Computed values

1. 2H-MoS2 (P63/mmc) with Re on 2% of the Mo sites (3.7×10²⁰ cm⁻³), bulk layered crystal, periodic array of neutral dopants, at the undoped r2SCAN+rVV10 lattice, no spin-orbit coupling: r2SCAN on r2SCAN+rVV10 geometries (remark: not checked against measurements) E_C,K − E_CBM (undoped host) 0.064 eV, change in the K-point conduction valley energy measured from the band edge due to doping -0.009 eV
2. reaction Al(hfac)(CH3)2* → Al(hfac)(CH3)* + CH3* on Rh(100), hfac: hexafluoroacetylacetonate: r2SCAN+rVV10//rev-vdW-DF2 (remark: the same calculation in rev-vdW-DF2 missed its lab check) barrier height from the adsorbed reactant to the transition state 0.07 eV, TS energy vs. gas-phase reactant -3.55 eV
3. Si(100)-(2×1) slab fully F-capped at the dimers, one F per dimer atom, etch step (*Si)SiF3 + Cl(g) → *Si• + SiClF3(g) (Cl• breaking the last Si-Si back bond; once the site has reacted with 2 F2), periodic surface cell, 1.18 nm² in area: rev-vdW-DF2//r2SCAN+rVV10 (remark: not checked against measurements; without the halogen atom's spin-orbit coupling) adsorption energy E_ads prior to reaction, with negative values for exothermic adsorption -0.22 eV, reaction energy from the separated reactants to the separated products -2.42 eV
4. rutile SnO2 (P42/mnm), O monovacancy, N↑ − N↓ equivalent to 1 μB at q = +1 and 0 μB at q = 0: HSE06 (remark: such values missed their lab check) reorganization energy in charge state +1, from the optimized geometry of charge state 0 0.94 eV, Huang-Rhys parameter for charge state +1, from the relaxed geometry of charge state 0 38, 1D effective phonon energy ħΩ, charge +1, +1/0 CCD 19 meV, 1D effective phonon energy ħΩ, charge 0, +1/0 CCD 20 meV, FWHM at 0 K of the luminescence from hole capture by a centre of charge 0 0.46 eV
5. amorphous HfO2 with 6.7 OH groups/nm², Cl atom (bonded to Hf of the surface) of reacted GeCl4 (split into Cl3Ge (on O) and Cl (on Hf)), surface coverage 0.84 nm⁻²: r2SCAN ΔSCF on r2SCAN+rVV10 geometries (remark: not checked against measurements; one small patch, and a learned potential made the glass; other products may be lower) Cl 2p3/2 binding energy shift relative to Cl bonded to Ge in gas-phase GeCl4 -3.76 eV, initial-state contribution to the chlorine 2p3/2 chemical shift from chlorine bonded to germanium in GeCl4 vapour -2.66 eV, final-state contribution to the Cl 2p3/2 core-level shift relative to Cl bonded to Ge in gas-phase GeCl4 -1.10 eV
6. amorphous In-Ga mixed oxide with a molar In-to-Ga ratio of 1:5, H atom (neighbours Ga at 1.54 Å (which has 3 O), In at 2.33 Å (5 O); nearest O at 2.43 and 2.69 Å) at an O vacancy holding two H (charge 0; as two H on metals; the missing O was bonded to 1 In and 2 Ga; nearest metals Ga at 2.0 Å, In at 2.0 Å, Ga at 2.4 Å, Ga at 3.0 Å and Ga at 3.2 Å): HSE06 on r2SCAN geometries (remark: such values missed their lab check, which had only other elements; a learned potential made the glass) nuclear quadrupole coupling constant C_Q of ²H 0.088 MHz, electric-field-gradient (EFG) asymmetry η 0.18
7. (Pb, Ta) co-doped rutile TiO2 with 1 Pb and 2 Ta on Ti sites in 16 formula units, most stable ordering identified (P1), optimized at zero stress, undistorted rutile axes labeled so that a ≤ b: r2SCAN+rVV10 (remark: this method missed its lab check; the rutile cell can't hold a distortion that may lower it; the cell is polar, so this may be a frozen ferroelectric's response; the gap is narrow, which makes responses unsure; undoped rutile TiO2 comes out much too soft) relative weight of the soft mode in the phonon part of the permittivity (E ∥ a) 0.16, fractional soft-mode contribution to ε_ion along b 0.12, fractional soft-mode contribution to ε_ion along c 0.39
8. amorphous In-Ga oxide (In:Ga = 2:1), O atom (bonded to 2 In and 1 Ga; 3.78 Å from the defect) at an O vacancy holding one H (charge -1; as H on metal; the missing O was bonded to 4 In; nearest metals In at 2.1 Å, In at 2.2 Å, In at 2.3 Å, In at 2.4 Å and Ga at 2.7 Å): LAK on r2SCAN geometries (remark: such values missed their lab check; a learned potential made the glass; it may ionize in a larger cell; metals trap two of the electrons, and in HSE06 such forms are almost never as stable as charge +1) C_Q(¹⁷O) 5.43 MHz
9. alpha-quartz SiO2 (P3221), Mg substitutional on Si next to interstitial K, ground-state structure at each charge state q: HSE06 (remark: depends on the cell's size; not checked against measurements) relaxation volume at charge -1, Fermi level at the top of the valence band 54.7 Å3, relaxation volume ΔV_rel of the -1 charge state, Fermi energy at the conduction band edge 37.9 Å3, gradient of formation energy against tensile biaxial strain, (001) plane, charge -1, p-type limit (E_F at VBM) -232 meV/%, strain derivative of the defect formation energy for uniaxial stress along [100] (tensile strain positive), charge state -1, E_F at the VBM, minimum over defect orientations -156 meV/%, maximum strain derivative of the defect formation energy over orientations, uniaxial tension along [100], charge state -1, Fermi level at the VBM -40 meV/%
10. rearranged form of bare monoclinic ZrO2(001), after replacing 5.6 O per nm² by S, reaction O(surface) + 1/2 S2(g) → S(surface) + 1/2 O2(g), periodic surface cell, 1.07 nm² in area: HSE06//r2SCAN+rVV10 (remark: not checked against measurements; a rebuilt layer, which a real surface needn't reach) mean ΔE_rxn from zero up to this coverage 1.66 eV
11. free-standing 4-cation-layer (10-10) slab of hexagonal P-3m1 La2O3, Miller indices referred to a 3.9 × 3.9 × 6.1 Å cell, 2×1 surface cell, 5 H2O adsorbed per 48 Å² cell on each surface: r2SCAN+rVV10 (remark: not checked against measurements) mean cation–O bond length for 4-coordinate O at the surface 2.36 angstrom, avg. Bader charge of surface O (CN = 4) -1.34 e, average M–OH bond length for surface OH coordinated to 2 cations 2.53 angstrom, average net charge from Bader analysis of surface OH attached to 2 metal centers -0.75 e, average M–OH bond length for surface OH coordinated to 4 cations 2.74 angstrom, average net charge from Bader analysis of surface OH attached to 4 metal centers -0.75 e
12. the reaction Ir(MeCp)(chd)* → Ir(cyclo[CH2CHCHCHCHCH])(MeCp)* + H* on Ir(211) precovered with 5.5 H per nm², 1.82 nm² cell, chd: 1,3-cyclohexadiene: harmonic transition-state theory on optB88-vdW//rev-vdW-DF2 (remark: the same calculation in rev-vdW-DF2 missed its lab check on clean surfaces' barriers; may be too fast, as any rise to the separated fragments isn't counted) log10 of the unblocked reaction probability per gas-surface encounter at 300 °C (no blocking by the layer) 0.0
13. bare Ru(0001) surface, band of the antisymmetric W-F stretch of F bonded to Ru and W (the lower in wavenumber of 2 such; one mode per cell) at the reacting site after the step WF6 → WF5* + F*, computational cell 1.0 nm² in area: rev-vdW-DF2 (remark: such values missed their lab check in r2SCAN+rVV10; the product may have lower forms) harmonic vibrational frequency 392 cm-1
14. ligand-exchange pathway from Mo(C2H5)Cl3 + Zn(C2H5)2 to Mo(C2H5)2Cl2 + Zn(C2H5)Cl in the gas phase: PW6B95-D3(BJ)//ωB97X-D3(BJ) (remark: not checked against measurements) enthalpy barrier at 298 K with respect to the free reactants on the triplet potential energy surface -5.7 kJ mol⁻¹
15. gaseous La(NH2)(OiPr)2⁺, doublet, cation of: amidodiisopropoxolanthanum: ωB97X-D3(BJ) zero-point vibrational energy (ZPVE) 5.963 eV
16. hydroxylated α-Al2O3(0001), with 5.1 terminal OH and 5.1 bridging OH per nm², etch step *Al + *OH + HCl(g) + H2O(g) → *Al-Cl + H2O(g) + H2O(g) (HCl turning OH into H2O, with H2O as the proton's relay), 1.37 nm² cell: r2SCAN+rVV10 (remark: not checked against measurements; a higher saddle may lie on the way; the saddle covers only a later part of the step; the saddle covers only part of the step) reverse barrier height measured from the adsorbed product state 0.24 eV
17. the gas-phase insertion MoHCp(CO)3 + SiCl2 → Mo(SiHCl2)Cp(CO)3: ωB97X-D3(BJ) reaction entropy ΔS_r (298 K, 1 bar) -186.7 J/(mol K), zero-point energy difference (products minus reactants) 11.0 kJ mol⁻¹
18. VSi2 (P6222), free-standing 0.65 nm diameter [2-1-10] nanowire, 12 atoms per repeat, as V4Si8: RPBE on rescaled r2SCAN geometries (remark: partly reconstructed from the ideal cut; functionals differ widely on its moments) largest atomic moment, m_max 1.10 Bohr magnetons, lowest site magnetic moment (largest moment taken as positive) -0.40 Bohr magnetons, net magnetic moment per 12-atom cell (sum of atomic moments) 2.13 Bohr magnetons
19. initially bare 4H-SiC(11-20), after adsorbing 3.7 Br per nm², reaction Br(g) → Br(surface), 1.07 nm² cell: HSE06//r2SCAN+rVV10 (remark: r2SCAN+rVV10 missed its lab check on metals) mean ΔE_rxn from zero up to this coverage -2.78 eV
20. pristine Ag(111), ordered monolayer of the alkyne C6H10 (R-C≡CH → RCC* + ½ H2, R = butyl): r2SCAN+rVV10 on rev-vdW-DF2 geometries (remark: not checked against measurements; a small difference, which magnifies errors) differential reaction energy per molecule from 3.97 to 4.63 molecules/nm² (negative = favorable) -0.3 eV, differential reaction energy per molecule from 4.63 to 5.56 molecules/nm² (negative = favorable) -0.3 eV
21. amorphous InGaZnO4 generated with a cooling rate of 3 K/ps, In atom (with a share of the trapped electrons; neighbours O at 2.09, 2.17 and 2.18 Å; nearest metal In at 2.84 Å; 2.15 Å from the defect) at an O vacancy holding one H (charge -1; as H on metal; the missing O was bonded to 2 In and 2 Zn; nearest metals In at 1.7 Å, Zn at 1.9 Å, In at 2.1 Å, Zn at 2.4 Å and Ga at 3.4 Å): LAK on r2SCAN geometries (remark: such values missed their lab check, which had only other elements; a learned potential made the glass; it may ionize in a larger cell; metals trap two of the electrons, and in HSE06 such forms are almost never as stable as charge +1) ¹¹⁵In C_Q 324 MHz, electric-field-gradient (EFG) asymmetry η 0.76
22. reaction of SnH(CH3)3 with H2 to form SnH2(CH3)2 and CH4 in the gas phase: ωB97M-V//ωB97X-D3(BJ) (remark: this method missed its lab check on activation energies) ΔH‡ (298 K, singlet path, vs. separated reactants) 271.9 kJ mol⁻¹
23. SiC (polytype 3C, space group F-43m, dopant Tl, C-site dopant occupancy 6.25%, concentration 3.0×10²¹ cm⁻³), neutral dopants on a regular lattice, r2SCAN cell of the dopant-free crystal, SOC off: LAK on r2SCAN geometries (remark: not checked against measurements; its carriers are neither clearly free nor bound; the valence band edge is ill-defined) calculated lowest minority-spin in-gap impurity band centre, E − E_VBM 1.45 eV, calculated bottom of the lowest minority-spin impurity band in the gap, above the valence band edge 1.04 eV, calculated E_top − E_VBM of the lowest minority-spin in-gap impurity band 2.00 eV, electron filling of the lowest-energy minority-spin impurity band in the bandgap 99 %, Tl character of the lowest minority spin in-gap impurity band 27 %, projection of the lowest minority-spin in-gap impurity band onto the atoms adjacent to Tl 28 %
24. reaction of SiHCl2I with HI to form SiHClI2 and HCl in the gas phase: ωB97X-D3(BJ) Si-I distance (new bond, first product) 2.40 angstrom, Mayer bond index for the Si-I bond formed in the first product 1.21, q_Hirshfeld(Si) in product 1 0.25 e, length of the newly formed H–Cl bond in the second product 1.28 angstrom, MBO of the newly formed H–Cl bond in product 2 0.99
25. Al(CH3CH(CH2)CH3)3 adsorbed on Al/Ni-terminated NiAl(110) precovered with 1.8 acac per nm², 1.64 nm² cell, acac: acetylacetonate: rev-vdW-DF2 (remark: this method missed its lab check on clean surfaces) adsorption energy (negative values indicate binding) -1.17 eV
26. first transition state in the aqueous cleavage of the Si-O bond of SiF3-OGa(OH)2(H2O) (a cluster model of a silicate of Ga) by water, 3 further explicit waters, in pure water, associative path; at this point: Si-O forms and H transfer: ωB97M-V/SMD//B3LYP-D4 WBI(Si–O_leaving) 0.82, IAO-derived charge of the silicon center 2.00 e, leaving-oxygen IAO charge -1.03 e, WBI(Si–O, forming) 0.41
27. V_O–F complex near the SiO2/polar GaN interface, amorphous SiO2 on GaN(000-1) (N face), interface no. 2, 1.4 Å from the interface into the SiO2: HISS (remark: one site in one model; includes a wider rearrangement of the stack; not checked against measurements) defect passivation energy with a reservoir of F2 molecules and a mid-gap Fermi level in GaN (negative for an exothermic reaction) -3.84 eV, passivation reaction energy (negative if exothermic) from HF, releasing 1/2 H2, Fermi level at mid-gap of GaN -0.80 eV
28. Si-centred dangling bond with O₂Si back-bonds near the interface of SiO2 grown on Si(110), 1.4 Å into the amorphous SiO2 from interface 1, total charge 0, reaction: Si-H + NH3 → Si-NH2 + H2: r2SCAN + transition-state theory with a kT/h prefactor (remark: one path at one site in one model; an end point may not be fully relaxed; more than one step, with one saddle converged; not checked against measurements) decadic logarithm of the ZPVE-corrected rate constant of the reverse reaction in s⁻¹ at 125 °C -14.0, decadic logarithm of the ZPVE-corrected rate constant of the reverse reaction in s⁻¹ at 400 °C -2.7
29. gaseous Al(hmds)2(C7H13N)H (C7H13N has SMILES C1CN2CCC1CC2), from the P-1 structure with 2 formula units per primitive unit cell, hypothetical, modelled on the Ga analogue's crystal packing: rev-vdW-DF2 magnitude of the molecular dipole 5.83 D, lowest harmonic vibrational frequency 37 cm-1, mean Al–N bond distance 1.931 angstrom
30. rhombohedral perovskite LaAlO3, Sc substitutional on Al, charge state 0: r2SCAN (remark: such values missed their lab check, which had only other elements) average change in lanthanum 3d binding energy from its perfect-crystal value for 8 atoms 3.3 Å from the defect center (initial-state approximation) 0.03 eV, average change in aluminum 2p binding energy from its perfect-crystal value for 6 atoms 3.8 Å from the defect center (initial-state approximation) -0.14 eV
31. NbSi2 (P6222), Ag substitutional on Nb: PBEsol on r2SCAN geometries (remark: not checked against measurements) Ag impurity formation energy, referenced to bulk Ag and bulk Nb 3.64 eV
32. reaction MoCp(CO)2(NO)* → MoCp(CO)2* + NO* on Mo(110) precovered with 9.1 NH per nm², slab area 1.75 × 10⁻¹⁴ cm² per cell: rev-vdW-DF2 (remark: the layer has a lower arrangement that the search missed; the layer rearranges into a higher form than its reference, and a lower one may exist) transition-state Mo–O bond length for the bond being broken 2.90 angstrom, ν‡ (magnitude of the imaginary frequency, fixed slab) 135 cm-1, q_Bader(ads) at the TS -2.52 e, ΔZPE‡ (forward) -0.01 eV